We ran HISS on tetragonal Ag6SiSO8 (space group #141) and found that its theoretical HOMO-LUMO gap is 1.728 eV.